DFT results

We ran transition-state theory on r2SCAN+rVV10 (no better than guessing on published processes) on the initial uptake of MoCl5 after the inhibitor pinacolborane (100 Pa; a full layer wherever it stays) on bare Mo(110) vs. amorphous Si3N4, NH2 and NH densities 4.3 and 4.3 nm⁻² (precursor at 10 Pa) (remark: this method missed its lab check on sticking probabilities; first steps on ideal surfaces, not a film's selectivity; one patch of a glass that a learned potential made; the slab has a lower form; this approach missed its lab check on selectivity; uptake on Mo(110) is rough; uptake on Si3N4 is rough) and found that its log10 of the uptake rate on Mo(110) over that on Si3N4 (250 °C) is 6.3.